Calculated properties

compound & space group & theory & result \\
\hline
Bi$_{2}$NiGeO$_{6}$ & R3, no. 146 & r2SCAN+U & Bader volume averaged over Bi sites 17.3 Å^3; Bader volume averaged over Ni sites 8.7 Å^3; Bader volume averaged over Ge sites 6.2 Å^3; Bader volume averaged over O sites 11.8 Å^3 \\
TiAlSb & I4/mmm & DFT (r2SCAN) & Bader volume averaged over Ti sites 12.5 Å^3; Bader volume averaged over Al sites 14.0 Å^3; Bader volume averaged over Sb sites 31.9 Å^3 \\
CaPtO$_{3}$ & R-3, no. 148 & DFT (r2SCAN) & Bader volume averaged over Ca sites 11.7 Å^3; Bader volume averaged over Pt sites 13.1 Å^3; Bader volume averaged over O sites 13.0 Å^3 \\
Sr$_{3}$In$_{2}$O$_{6}$ & I4/mmm, no. 139 & DFT (r2SCAN) & Bader volume averaged over Sr sites 17.4 Å^3; Bader volume averaged over In sites 12.9 Å^3; Bader volume averaged over O sites 15.8 Å^3 \\
Y$_{2}$Ir$_{4}$GaSn$_{3}$ & P-4m2, no. 115 & DFT (r2SCAN) & Bader volume averaged over Y sites 16.3 Å^3; Bader volume averaged over Ir sites 25.0 Å^3; Bader volume averaged over Ga sites 14.6 Å^3; Bader volume averaged over Sn sites 18.5 Å^3 \\
LiIn$_{2}$AsSe$_{2}$ & I-4m2, no. 119 & r2SCAN+rVV10 & Bader volume averaged over Li sites 3.7 Å^3; Bader volume averaged over In sites 22.2 Å^3; Bader volume averaged over As sites 32.2 Å^3; Bader volume averaged over Se sites 39.5 Å^3 \\
C$_{20}$H$_{28}$Cd$_{3}$N$_{2}$O$_{20}$ & P-1, no. 2 & r2SCAN+rVV10 & Bader volume averaged over N sites 11.2 Å^3; Bader volume averaged over H sites 3.2 Å^3; Bader volume averaged over Cd sites 14.5 Å^3; Bader volume averaged over C sites 8.3 Å^3; Bader volume averaged over O sites 16.5 Å^3 \\
Sr$_{2}$Au$_{3}$AlSn$_{4}$ & P-4m2, no. 115 & DFT (r2SCAN) & Bader volume averaged over Sr sites 20.1 Å^3; Bader volume averaged over Au sites 28.8 Å^3; Bader volume averaged over Al sites 14.7 Å^3; Bader volume averaged over Sn sites 26.9 Å^3 \\
Hf$_{2}$SnB & R-3m, no. 166 & DFT (r2SCAN) & Bader volume averaged over Hf sites 14.5 Å^3; Bader volume averaged over Sn sites 29.5 Å^3; Bader volume averaged over B sites 16.3 Å^3 \\
Hf$_{5}$NbRh$_{4}$ & P4/mmm, no. 123 & DFT (r2SCAN) & Bader volume averaged over Hf sites 14.2 Å^3; Bader volume averaged over Nb sites 20.7 Å^3; Bader volume averaged over Rh sites 21.4 Å^3 \\
Ta4Nb5W & P4/mmm & DFT (r2SCAN) & Bader volume averaged over Ta sites 18.7 Å^3; Bader volume averaged over Nb sites 16.6 Å^3; Bader volume averaged over W sites 20.0 Å^3 \\
Ag5OF5 & C2/m & DFT (r2SCAN) & Bader volume averaged over Ag sites 16.8 Å^3; Bader volume averaged over O sites 10.6 Å^3; Bader volume averaged over F sites 13.5 Å^3 \\